We ran HSE06 on r2SCAN geometries on an O atom (bonded to 1 In, 2 Ga and 1 Zn; 2.88 Å from the defect) at an O vacancy holding one H (charge +1; as H on metal; the missing O was bonded to 2 Ga and 1 Zn; nearest metals Zn at 2.0 Å, Ga at 2.5 Å, Ga at 3.3 Å, In at 3.6 Å and In at 3.7 Å) in reduced-density amorphous InGaZnO4 (ρ = 4.75 g cm⁻³) (remark: such values missed their lab check; a learned potential made the glass; includes a lasting rearrangement of the glass) and found that its oxygen-17 quadrupolar coupling C_Q is 1.23 MHz.